Relaxed structures from a DFT study of the reaction PH3(g) → PH2* + H* (dissociative adsorption; PH2 goes to the Ga atom and H to the As atom) at two bonded surface atoms (bare Ga and bare As) on clean GaAs(110), strained by +1.5% in its plane

They can include metastable forms and reference structures, such as a clean host or a free molecule. Learned potentials proposed many of the starting structures, and made any amorphous part.

A slab (As30Ga30H15P), relaxed in r2SCAN+rVV10 with the first 24 atoms held:
76
Lattice="12.1603 0 0 0 11.4648 0 0 0 25" pbc="T T F"
H 0 0.535 6.032
H 4.053 0.535 6.032
H 8.107 0.535 6.032
H 2.027 3.788 6
H 6.08 3.788 6
H 10.134 3.788 6
H 0 6.267 6.032
H 4.053 6.267 6.032
H 8.107 6.267 6.032
H 2.027 9.52 6
H 6.08 9.52 6
H 10.134 9.52 6
As 0 1.433 7.271
As 4.053 1.433 7.271
As 8.107 1.433 7.271
Ga 2.027 2.866 7.271
Ga 6.08 2.866 7.271
Ga 10.134 2.866 7.271
As 0 7.165 7.271
As 4.053 7.165 7.271
As 8.107 7.165 7.271
Ga 2.027 8.599 7.271
Ga 6.08 8.599 7.271
Ga 10.134 8.599 7.271
Ga -0.001 5.649 9.217
Ga 4.057 5.649 9.216
Ga 8.103 5.649 9.216
Ga 0 11.385 9.219
Ga 4.052 11.386 9.22
Ga 8.108 11.386 9.221
As 2.027 4.236 9.272
As 6.08 4.231 9.27
As 10.133 4.236 9.271
As 2.026 9.969 9.27
As 6.08 9.971 9.269
As 10.134 9.969 9.27
As 0.001 1.351 11.224
As 4.053 1.352 11.224
As 8.108 1.352 11.225
Ga 2.028 2.777 11.226
Ga 6.081 2.775 11.226
Ga 10.133 2.777 11.226
As 4.054 7.085 11.218
As 8.105 7.083 11.221
As 12.159 7.078 11.222
Ga 2.024 8.504 11.218
Ga 6.081 8.514 11.224
Ga 10.133 8.506 11.221
As 2.031 4.25 13.215
As 6.078 4.23 13.195
As 10.129 4.25 13.214
As 2.031 9.98 13.197
As 6.082 10.004 13.201
As 10.128 9.989 13.198
Ga 0 5.662 13.264
Ga 4.07 5.661 13.251
Ga 8.091 5.66 13.257
Ga 0.001 11.394 13.263
Ga 4.048 11.414 13.273
Ga 8.109 11.426 13.282
Ga 2.025 2.367 14.74
Ga 10.128 2.372 14.744
Ga 2.022 8.114 14.729
Ga 6.086 8.134 14.721
Ga 10.15 8.123 14.726
Ga 6.069 2.527 14.94
As 4.042 1.187 15.388
As 8.105 1.204 15.398
As 12.157 1.193 15.386
As 0.003 6.928 15.392
As 4.064 6.944 15.372
As 8.113 6.952 15.372
P 5.965 3.847 17.045
H 6.835 4.932 17.282
H 4.734 4.422 17.412
H 6.224 3.056 18.182

A slab (As30Ga30H15P), relaxed in r2SCAN+rVV10 with the first 24 atoms held:
76
Lattice="12.1603 0 0 0 11.4648 0 0 0 25" pbc="T T F"
H 0 0.535 6.032
H 4.053 0.535 6.032
H 8.107 0.535 6.032
H 2.027 3.788 6
H 6.08 3.788 6
H 10.134 3.788 6
H 0 6.267 6.032
H 4.053 6.267 6.032
H 8.107 6.267 6.032
H 2.027 9.52 6
H 6.08 9.52 6
H 10.134 9.52 6
As 0 1.433 7.271
As 4.053 1.433 7.271
As 8.107 1.433 7.271
Ga 2.027 2.866 7.271
Ga 6.08 2.866 7.271
Ga 10.134 2.866 7.271
As 0 7.165 7.271
As 4.053 7.165 7.271
As 8.107 7.165 7.271
Ga 2.027 8.599 7.271
Ga 6.08 8.599 7.271
Ga 10.134 8.599 7.271
Ga -0.001 5.649 9.216
Ga 4.057 5.649 9.216
Ga 8.103 5.65 9.216
Ga 0 11.385 9.219
Ga 4.052 11.386 9.22
Ga 8.108 11.386 9.221
As 2.028 4.236 9.271
As 6.08 4.231 9.27
As 10.133 4.236 9.271
As 2.026 9.969 9.27
As 6.08 9.971 9.269
As 10.134 9.969 9.27
As 0.002 1.351 11.224
As 4.054 1.352 11.224
As 8.108 1.353 11.225
Ga 2.029 2.777 11.226
Ga 6.081 2.775 11.226
Ga 10.134 2.777 11.227
As 4.055 7.085 11.218
As 8.105 7.083 11.221
As 12.159 7.078 11.222
Ga 2.024 8.504 11.219
Ga 6.081 8.514 11.224
Ga 10.133 8.506 11.221
As 2.032 4.249 13.215
As 6.079 4.229 13.196
As 10.129 4.25 13.215
As 2.031 9.98 13.198
As 6.082 10.004 13.201
As 10.129 9.99 13.197
Ga 0.001 5.662 13.264
Ga 4.07 5.661 13.251
Ga 8.091 5.66 13.256
Ga 0.001 11.395 13.262
Ga 4.048 11.415 13.273
Ga 8.109 11.425 13.281
Ga 2.025 2.368 14.741
Ga 10.128 2.372 14.744
Ga 2.024 8.114 14.729
Ga 6.086 8.134 14.722
Ga 10.153 8.124 14.725
Ga 6.067 2.524 14.941
As 4.041 1.187 15.389
As 8.105 1.204 15.398
As 12.157 1.192 15.387
As 0.004 6.928 15.392
As 4.065 6.943 15.372
As 8.115 6.955 15.37
P 5.994 3.853 17.043
H 6.866 4.947 17.231
H 4.773 4.43 17.443
H 6.296 3.084 18.184
